First-principles data

compound	symmetry	case	theory	remark	result	experiment
Ni3Pt4	R3	without spin polarization	r2SCAN	-	formation energy -0.01 eV per atom	-
G-phase Al16Co7Zr6	-	-	r2SCAN	-	formation energy -0.57 eV per atom	-
Ge2Te3	R-3	-	r2SCAN+rVV10	-	density 5.17 g/cm³; energy above competing phases 2 meV/atom; cohesive energy 3.18 eV/atom	-
N5Y4Zr	I4/m	-	r2SCAN+rVV10	-	density 6.17 g/cm³; energy above competing phases 9 meV/atom; cohesive energy 6.78 eV/atom; states at Fermi level 0.14 per eV per atom	-
tetragonal Na3S4Sb	P-421c	-	r2SCAN+rVV10	-	shear modulus 11 GPa; Young's modulus 28 GPa	-
Li16Mn7O48Te8W	P1	-	r2SCAN+U	-	bulk modulus 150 GPa	-
AlCa10NbO50Si10Ti8	P-1	-	r2SCAN+U	-	volume 11.5 Å³ per atom	-
FeCo6Al5	Cmmm	-	r2SCAN	-	root-mean-square Fermi velocity 4.21 10⁵ m/s; plasma frequency along a 4.31 eV; plasma frequency along b 4.01 eV; plasma frequency along c 1.57 eV	-
Ti3GeO8	C222	(101) surface	HSE06, as a correction to r2SCAN	about 1.0 eV less on a face of like energy	electron affinity by HSE06 4.35 eV; ionisation energy by HSE06 8.32 eV	-
AgSSb	Pnma	-	r2SCAN	-	volume 27.1 Å³ per atom	-
Ag2GeS2Te	Imm2	neutral Te vacancy defect	r2SCAN+rVV10	-	change of the net moment by a vacancy 0.00 μB	-
Mo3Si4	I4/mmm	dilute Cd impurity	r2SCAN	-	heat of solution of Cd 2.38 eV; heat of solution of Cd at saturation 2.38 eV; change of volume by one atom of Cd 7.4 Å³	-
BiGeTe3	P-31m	-	r2SCAN+D4	-	barrier to sliding 1.64 meV/Å²; barrier to sliding, at the harder gap if there are two 1.64 meV/Å²	-
Mg4O7Te	F-43m	-	HSE06	-	complexity factor of the electrons in HSE06 1; electron mass in HSE06, in the lightest direction 0.34 mₑ; electron mass in HSE06, in the heaviest direction 0.34 mₑ; assured complexity factor of the electrons in HSE06 1; assured density-of-states mass of the electrons in HSE06 0.33 mₑ; least vertical distance from the electrons' band to the next, near its edge, in HSE06, up to 5 eV 4.93 eV	-
cinnabar-type HgSe	-	-	evGW0 from r2SCAN	-	least direct gap by evGW0 1.65 eV	HgSe (F-43m): band gap = 0.0 eV (zero-gap material)
AlCdSbTe	R3m	(11-20) slab	r2SCAN+rVV10	-	ionization energy 5.31 eV	-
BGd3O9W	P63	(11-20) slab	r2SCAN	-	ionization energy 5.44 eV	-
LaNiO6SrTa	Cm	(010) slab	r2SCAN+U	-	surface energy 1.49 J/m²	-
Hf3Os3GeAs2	P-62m	-	r2SCAN	-	density 15.11 g/cm³; energy above competing phases 67 meV/atom; cohesive energy 6.56 eV/atom; states at Fermi level 0.39 per eV per atom	-
KNdO3Pd	C2/m	(001) slab	r2SCAN	4f levels left out	ionization energy 2.48 eV	-
Cu2ZnSnTe2Se2	C2	(120) surface	r2SCAN+rVV10	-	surface energy 0.53 J/m²	-
Zr4ZnGa10Al	P4mm	-	PBEsol	-	bulk modulus 109 GPa	-
ZrTaCu	P4/nmm	-	r2SCAN	-	shear modulus 53 GPa; Young's modulus 142 GPa	-
TmV3O9	C2/c	-	r2SCAN+U	-	shear modulus 19 GPa; Young's modulus 47 GPa	-
pseudobrookite O5Sc2Ti	-	(110) slab	r2SCAN	-	semilocal ionisation energy 6.69 eV; semilocal electron affinity 3.07 eV	-
CaScAs	I4/mmm	-	PBEsol	-	mean surface energy of the equilibrium shape 0.78 J/m²; share of the equilibrium shape on its main form of face 43 %; flatness of the equilibrium shape 1.696; elongation of the equilibrium shape 1; sphericity of the equilibrium shape 0.87; formation energy of a 5 nm particle -0.843 eV per atom	-
Be2TeSe	I-42d	-	HSE06+D3	-	computed band gap 2.82 eV	-
HfZrW4	F-43m	-	r2SCAN	-	shear modulus 98 GPa; Young's modulus 256 GPa	-
AsMgPSi	I212121	Pd interstitial defect	r2SCAN, against HSE06's band edges	-	defect's donor level, below the conduction-band bottom 1.37 eV; defect's deepest level, from the nearer band edge 0.52 eV	-
AgBiF4	I41/amd	-	an optimally tuned hybrid (PBE-based)	-	tuned share of exact exchange at short range 47.9 %; spread of the Wannier function that it's tuned on 1.67 Å²	-
Mg30NaO32Y	P4/mmm	-	r2SCAN (on a learned potential's structures, which DFT didn't relax again where its forces were small, with any size correction from that potential's own relaxations)	here with no correction for the supercell's size	migration barrier for interstitial Cu along the easiest path 0.618 eV	-
Sr3In3Al	Imm2	-	r2SCAN+rVV10	-	formation energy -0.48 eV per atom	-